When a Ga atom (bonded to 4 O at 1.80 to 1.91 Å) in amorphous In-Ga-Zn oxide (In:Ga:Zn = 1:4:1) (defect-free, quenched sample 6) is calculated with LAK on r2SCAN geometries (remark: such values missed their lab check; a learned potential made the glass; the sign means little, as η is near 1), the ⁷¹Ga C_Q is 21.5 MHz.
When a Ga atom (with a share of the trapped electrons; neighbours O at 1.81, 1.96 and 1.99 Å; nearest metal Ga at 2.59 Å; 1.46 Å from the defect) at an O vacancy with one H 2.8 Å away (charge -1; as H on metal; the missing O was bonded to 2 Ga and 1 Zn; the metals nearest to the vacant site are Ga at 1.5 Å, Ga at 1.5 Å, Zn at 2.6 Å, Ga at 3.5 Å and Zn at 3.5 Å) in non-crystalline Ga-Zn oxide of metal composition Ga:Zn = 2:1 is calculated with LAK on r2SCAN geometries (remark: such values missed their lab check; a learned potential made the glass; metals trap two of the electrons), the ⁷¹Ga C_Q is -32.3 MHz and the ηQ is 0.34.
We ran HSE06 on r2SCAN geometries on a Ga atom (with a share of the trapped electrons; neighbours O at 1.88, 1.88 and 1.95 Å; nearest metal Ga at 2.50 Å; 1.79 Å from the defect) at an O vacancy with one H 2.3 Å away (charge -1; as H on metal; the missing O was bonded to 2 Ga and 1 Zn; the metals nearest to the vacant site are Ga at 1.6 Å, Ga at 1.8 Å, Zn at 2.5 Å, Zn at 2.9 Å and Zn at 3.3 Å) in amorphous Ga-Zn oxide (Ga:Zn = 1:5) (remark: such values missed their lab check; a learned potential made the glass; metals trap two of the electrons, and in HSE06 such forms are almost never as stable as charge +1) and found that its ⁷¹Ga C_Q is -17.9 MHz and its ηQ is 0.31.
We ran LAK on r2SCAN geometries on a Ga atom (bonded to 4 O; 3.31 Å from the defect) at interstitial H (charge -1; as H on metal; nearest metals In at 1.8 Å, Zn at 2.4 Å, Zn at 2.5 Å, In at 2.8 Å and Zn at 3.0 Å) in amorphous In-Ga-Zn-O (In:Ga:Zn = 2:1:3) (remark: such values missed their lab check; a learned potential made the glass; usually not the lowest form at this charge) and found that its ⁷¹Ga C_Q is -12.5 MHz.
We ran HSE06 on r2SCAN geometries on a Ga atom (bonded to 4 O; 3.80 Å from the defect) at an O vacancy holding one H (charge -1; as H on metal; the missing O was bonded to 2 Ga and 1 Zn; nearest metals Ga at 1.5 Å, Ga at 1.6 Å, Zn at 2.0 Å, Ga at 3.5 Å and Zn at 3.5 Å) in amorphous In-Ga-Zn-O (In:Ga:Zn = 1:3:2) (remark: such values missed their lab check; a learned potential made the glass; metals trap two of the electrons, and in HSE06 such forms are almost never as stable as charge +1) and found that its ⁷¹Ga C_Q is -15.2 MHz.
We ran LAK on r2SCAN geometries on a Ga atom (bonded to 4 O at 1.81 to 1.89 Å) (the higher in coupling of 2 such) in non-crystalline Ga-Zn oxide of metal composition Ga:Zn = 1:1 (no defects, quench #5) (remark: such values missed their lab check; a learned potential made the glass) and found that its ⁷¹Ga C_Q is 11.2 MHz.
We ran HSE06 on r2SCAN geometries on a Ga atom (with a share of the trapped electrons; neighbours O at 1.89 and 2.03 Å; H at 1.70 Å; nearest metal In at 2.64 Å; 1.53 Å from the defect) at an O vacancy holding one H (charge -1; as H on metal; the missing O was bonded to 3 In and 1 Ga; nearest metals Ga at 1.5 Å, In at 2.4 Å, In at 2.4 Å, In at 2.5 Å and Ga at 3.6 Å) in non-crystalline In-Ga oxide of metal composition In:Ga = 1:1 (remark: such values missed their lab check; a learned potential made the glass; it may ionize in a larger cell; metals trap two of the electrons, and in HSE06 such forms are almost never as stable as charge +1; the sign means little, as η is near 1) and found that its ⁷¹Ga C_Q is -17.0 MHz and its ηQ is 0.91.
We ran HSE06 on r2SCAN geometries on a Ga atom (bonded to 5 O; 3.66 Å from the defect) at interstitial H (charge -1; as H on metal; nearest metals Ga at 1.5 Å, Ga at 3.0 Å, Ga at 3.0 Å, Ga at 3.2 Å and Ga at 3.3 Å) in non-crystalline In-Ga oxide of metal composition In:Ga = 1:5 (remark: such values missed their lab check; a learned potential made the glass; usually not the lowest form at this charge) and found that its ⁷¹Ga C_Q is 16.5 MHz.
We ran LAK on r2SCAN geometries on a Ga atom (bonded to 4 O; 3.71 Å from the defect) at an O vacancy holding one H (charge -1; as H on metal; the missing O was bonded to 3 Ga; nearest metals Ga at 1.7 Å, Ga at 1.9 Å, Ga at 2.1 Å, Ga at 3.1 Å and Ga at 3.3 Å) in amorphous Ga2O3 (remark: such values missed their lab check; a learned potential made the glass; metals trap two of the electrons; includes a lasting rearrangement of the glass) and found that its ⁷¹Ga C_Q is -15.1 MHz.
We ran HSE06 on r2SCAN geometries on a Ga atom (bonded to 4 O; 3.92 Å from the defect) at an O vacancy with one H 3.9 Å away (charge -1; as H on metal; the missing O was bonded to 4 Zn; the metals nearest to the vacant site are Zn at 1.6 Å, Zn at 1.8 Å, Zn at 1.9 Å, Zn at 2.1 Å and Zn at 2.9 Å) in amorphous Ga-Zn oxide (Ga:Zn = 1:2) (remark: such values missed their lab check; a learned potential made the glass; it may ionize in a larger cell; metals trap two of the electrons, and in HSE06 such forms are almost never as stable as charge +1) and found that its ⁷¹Ga C_Q is 18.0 MHz.
We ran LAK on r2SCAN geometries on a Ga atom (bonded to 4 O; 4.00 Å from the defect) at an O vacancy (charge 0; the missing O was bonded to 2 Ga and 1 Zn; nearest metals Ga at 1.3 Å, Zn at 1.8 Å, Ga at 2.4 Å, Ga at 2.9 Å and Zn at 3.5 Å) in amorphous Ga-Zn oxide (Ga:Zn = 5:1) (remark: such values missed their lab check; a learned potential made the glass) and found that its ⁷¹Ga C_Q is 23.1 MHz.
We ran r²SCAN on a Ga atom (neighbours O at 1.83, 1.86 and 1.91 Å; H at 1.60 Å; nearest metal In at 2.94 Å; 1.6 Å from the defect) at an O vacancy with one H 2.0 Å away (charge -1; as H on metal; the missing O was bonded to 3 In and 1 Ga; the metals nearest to the vacant site are Ga at 1.8 Å, In at 1.8 Å, In at 2.2 Å, In at 2.4 Å and Ga at 3.8 Å) in amorphous In-Ga-Zn-O (In:Ga:Zn = 3:2:1) (remark: such values missed their lab check; a learned potential made the glass; it may ionize in a larger cell; metals trap two of the electrons, and in HSE06 such forms are almost never as stable as charge +1) and found that its ⁷¹Ga C_Q is -19.8 MHz and its ηQ is 0.70.
When a Ga atom (bonded to 4 O at 1.81 to 1.89 Å) in amorphous In-Ga-Zn-O (In:Ga:Zn = 3:1:1) (no defects, quench #5) is calculated with r2SCAN with semicore states (remark: such values missed their lab check; a learned potential made the glass; the sign means little, as η is near 1), the ⁷¹Ga C_Q is 15.3 MHz.
When a Ga atom (bonded to 4 O; 2.38 Å from the defect) at interstitial H (charge -1; as a hydroxyl; nearest metals Ga at 2.4 Å, In at 2.7 Å, In at 2.7 Å, In at 2.9 Å and In at 3.1 Å) in amorphous In-Ga-Zn oxide (In:Ga:Zn = 4:1:1) is calculated with r²SCAN (remark: such values missed their lab check; a learned potential made the glass; metals trap two of the electrons, and in HSE06 such forms are almost never as stable as charge +1; includes a lasting rearrangement of the glass), the ⁷¹Ga C_Q is 14.6 MHz and the ηQ is 0.23.
When a Ga atom (bonded to 5 O at 1.84 to 2.22 Å) in non-crystalline In-Ga oxide of metal composition In:Ga = 1:2 (no defects, quench #4) is calculated with LAK on r2SCAN geometries (remark: such values missed their lab check; a learned potential made the glass), the ⁷¹Ga C_Q is -17.7 MHz.
We ran LAK on r2SCAN geometries on a Ga atom (bonded to 4 O; 3.78 Å from the defect) at an O vacancy (charge 0; the missing O was bonded to 2 In and 1 Ga; nearest metals In at 1.4 Å, In at 2.3 Å, Ga at 2.4 Å, In at 3.1 Å and Zn at 3.2 Å) in a-InGaZnO4 cooled at a rate of 3 × 10¹² K/s (remark: such values missed their lab check; a learned potential made the glass) and found that its ⁷¹Ga C_Q is 19.3 MHz.